Calculated properties

1. MgMnO3 (Pm-3m, #221): DFT-PBE computed E_gap 0.00 eV
2. Ti2Sn3S10 (C2/m, #12), [010] axis strained uniaxially by +2.25%: rev-vdW-DF2 computed minimum direct energy gap 0.646 eV